First-principles data

compound & symmetry & functional & result \\
\hline
Zr7S12 & P-1 & r²SCAN & elastic constant (C44) 29.7 GPa; elastic constant (C55) 25.9 GPa; elastic constant (C66) 50.7 GPa; elastic constant (C14) -2.1 GPa; elastic constant (C15) -0.3 GPa; elastic constant (C16) 0.8 GPa \\
GdHBr2 & P63/mmc & HSE06 & calculated least direct gap 4.60 eV \\